First-principles data

[SevenNet-0+D3(BJ) (machine-learned potential)] In2AsSb in Pmm2: formation energy per atom = -0.09 eV per atom
[vdW-DF] Nb5Te4 in I4/m, no. 87 (remark: doubtful: it includes the strain energy of another functional's geometry): formation energy per atom = -0.23 eV per atom
[DFT-PBE] FePtGe2 in P21: formation energy per atom = -0.14 eV per atom
[DFT-PBEsol] K3Rb3Bi2 in P-6m2: formation energy per atom = -0.36 eV per atom
[DFT-PBEsol] CaGa6 in Pm-3m, no. 221: formation energy per atom = 0.20 eV per atom
[MS2] ZnTe in P63/mmc (remark: doubtful: it includes the strain energy of another functional's geometry): formation energy per atom = -0.12 eV per atom [measured: ZnTe (F-43m): formation enthalpy -119.3 kJ/mol (298 K)]
[DFT (LDA)] In2PN in P-4m2, no. 115: formation energy per atom = -0.06 eV per atom
[SevenNet-0 (machine-learned potential)] Sr2Zr2O3Se3 in Pmmm, no. 47: formation energy per atom = -2.15 eV per atom
[MACE-MPA-0 (machine-learned potential)] LaLuO3 in C2/m: formation energy per atom = -3.63 eV per atom
[PET-OMat-S (machine-learned potential)] InH3 (indium trihydride) in Pm-3m, no. 221: formation energy per atom = 0.29 eV per atom
[PET-OMat-S (machine-learned potential)] ErHf in P-6m2: formation energy per atom = 0.11 eV per atom
[PET-MAD-S 1.6 (machine-learned potential)] HfTi2MoN4 in P3m1, no. 156: formation energy per atom = -1.51 eV per atom
[PBE+U] NaFe5Ta4O18 in Cm: formation energy per atom = -2.46 eV per atom
[PET-OMat-S (machine-learned potential)] AlVSe4 in I-4, no. 82: formation energy per atom = -0.57 eV per atom
[DFT-PBE] KTlBr2 in P-3m1, no. 164: formation energy per atom = -1.38 eV per atom
[DFT-PBE] SrHgTe2 in R-3m, no. 166: formation energy per atom = -0.74 eV per atom
[DFT-PBE] AlInGa2O6 in R3: formation energy per atom = -2.02 eV per atom
[DFT-PBE] ScGe2TaS6 in Fm-3m, no. 225 (remark: doubtful: it includes the strain energy of another functional's geometry): formation energy per atom = -0.45 eV per atom
[SevenNet-l3i5 (machine-learned potential)] ScYN2 in C2/m, no. 12: formation energy per atom = -1.79 eV per atom
[DFT-PBEsol] BaPd2PSb in P4mm, no. 99 (remark: doubtful: it includes the strain energy of another functional's geometry): formation energy per atom = -0.75 eV per atom
[rev-vdW-DF2] CoGeH3 in Cmcm, no. 63: formation energy per atom = 0.23 eV per atom
[DFT-PBEsol] CaRuO3 (calcium ruthenium trioxide) in I4/mcm, no. 140 (remark: doubtful: it includes the strain energy of another functional's geometry): formation energy per atom = -1.86 eV per atom
[DFT-PBEsol] BaSrCrBiSe6 in F-43m, no. 216 (remark: doubtful: it includes the strain energy of another functional's geometry): formation energy per atom = -0.75 eV per atom
[PET-OMAD-S (machine-learned potential)] Hf5Nb3N8 in P2/m, no. 10: formation energy per atom = -1.67 eV per atom